* antifluorite magnesium methanide, Pb_Mg, substitution level 1/32: LDA (remark: doubtful) net μ_spin per cell 0.000 Bohr magnetons
* FrICl2 [No. 166], Se_I, substitution level 1/8: r2SCAN+D4 net μ_spin per cell 1 Bohr magnetons, highest spin magnetic moment among all atomic sites 0.473 Bohr magnetons
* Na2Cu3Ge4O12 [No. 2], Sb_Ge (5-fold site), substitution level 1/8: GGA-PBEsol (remark: not the ground state) net μ_spin per cell 5 Bohr magnetons, highest spin magnetic moment among all atomic sites 0.574 Bohr magnetons
* iron trigallide [No. 136], Se_Ga (3-fold site), substitution level 1/24: N12 net μ_spin per cell 1 Bohr magnetons, highest spin magnetic moment among all atomic sites 0.304 Bohr magnetons
* MoGe5N8 [No. 6], pair in the middle configuration: LDA (remark: doubtful: the moment doesn't fit the electron count, so bands are partly filled on this k-mesh) net μ_spin per cell 1.393 Bohr magnetons, highest spin magnetic moment among all atomic sites 1.233 Bohr magnetons
* Ga5Al2N5P2 [P1], neutral Al vacancy (4-fold site), 28-atom cell: r2SCAN+D3(BJ) (remark: doubtful: the moment doesn't fit the electron count, so bands are partly filled on this k-mesh) net μ_spin per cell 0.500 Bohr magnetons, highest spin magnetic moment among all atomic sites 0.162 Bohr magnetons
* rhombohedral BiAlO3 [No. 161], Pt_Bi, substitution level 1/8: GGA-PBEsol net μ_spin per cell 1 Bohr magnetons, highest spin magnetic moment among all atomic sites 0.453 Bohr magnetons
* Hf3PtS8, V_Hf⁰ (site 1 of 2) in a sheet, 36-atom supercell: GGA-PBEsol (remark: doubtful: the moment doesn't fit the electron count, so bands are partly filled on this k-mesh) net μ_spin per cell 1 Bohr magnetons, highest spin magnetic moment among all atomic sites 0.137 Bohr magnetons
* silicon(IV) oxide [No. 51], F_O (site 2 of 4), substitution level 1/24: r2SCAN+D4 net μ_spin per cell 1 Bohr magnetons
* A-type yttrium sesquioxide, H_O (6-fold site), x_H = 5.56%: LDA (remark: doubtful) net μ_spin per cell 0.000 Bohr magnetons, highest spin magnetic moment among all atomic sites 0.000 Bohr magnetons
* MgZn5S5Te [No. 156], V_Zn⁰ (site 2 of 5), 48-atom supercell: LDA (remark: doubtful) net μ_spin per cell 0.222 Bohr magnetons, highest spin magnetic moment among all atomic sites 0.123 Bohr magnetons
* Y2Pd9Te [P4/mmm], Fe substituting for Pd (site 2 of 4), 1 in 36: HSE net μ_spin per cell 4.379 Bohr magnetons, highest spin magnetic moment among all atomic sites 3.644 Bohr magnetons
* hexagonal trilithium antimonide, Hg_Li (9-fold site), x_Hg = 4.17%: r2SCANh (remark: doubtful) net μ_spin per cell 0.250 Bohr magnetons, highest spin magnetic moment among all atomic sites 0.032 Bohr magnetons
* Sr5CaO6 [C2/m], P substituting for O (site 2 of 2), 1 in 24: GGA-PBEsol net μ_spin per cell 1 Bohr magnetons
* BeZn3Se4 [No. 160], Sb_Se (site 4 of 4), substitution level 1/16: GGA-PBEsol (remark: doubtful: the moment doesn't fit the electron count, so bands are partly filled on this k-mesh) net μ_spin per cell 0.556 Bohr magnetons, highest spin magnetic moment among all atomic sites 0.102 Bohr magnetons
* ilmenite nickel titanium trioxide, Ba_Ti, substitution level 1/8: r2SCAN-L (remark: not the ground state) net μ_spin per cell 14 Bohr magnetons, highest spin magnetic moment among all atomic sites 1.578 Bohr magnetons
* delafossite AgAlO2 [R-3m], P substituting for O, 1 in 26: r2SCAN+D4 net μ_spin per cell 1 Bohr magnetons, highest spin magnetic moment among all atomic sites 0.354 Bohr magnetons
* Cd2Hg5Te7 [No. 119], V_Hg⁰ (site 3 of 3), 28-atom supercell: TM (remark: doubtful) net μ_spin per cell 0.307 Bohr magnetons, highest spin magnetic moment among all atomic sites 0.035 Bohr magnetons
* Ba3Sc4O9 [No. 166], Rb_Ba (9-fold site), x_Rb = 16.7%: r2SCAN+D3(BJ)-ATM (remark: doubtful: the moment doesn't fit the electron count, so bands are partly filled on this k-mesh) net μ_spin per cell 0.875 Bohr magnetons, highest spin magnetic moment among all atomic sites 0.152 Bohr magnetons
* Hf3ZrS2Se6 [No. 156], Br_S (site 1 of 2), substitution level 1/8: GGA-PBEsol (remark: doubtful) net μ_spin per cell 0.000 Bohr magnetons, highest spin magnetic moment among all atomic sites 0.000 Bohr magnetons
* ferroelectric lithium metaniobate, Zn_Li, substitution level 1/8: LDA (remark: doubtful) net μ_spin per cell 0.011 Bohr magnetons, highest spin magnetic moment among all atomic sites 0.002 Bohr magnetons
* Mg3Zn5O8 [No. 42], Au_Mg (site 2 of 2), substitution level 1/6: TASK net μ_spin per cell 0.998 Bohr magnetons, highest spin magnetic moment among all atomic sites 0.468 Bohr magnetons
* ilmenite cadmium metastannate [No. 148], C_O, substitution level 1/24: PBEsol+D3(BJ) net μ_spin per cell 1.999 Bohr magnetons, highest spin magnetic moment among all atomic sites 0.665 Bohr magnetons
* CsPbInCl6 [No. 149], Sn_In, x_Sn = 25%: r2SCAN+rVV10 net μ_spin per cell 1 Bohr magnetons, highest spin magnetic moment among all atomic sites 0.307 Bohr magnetons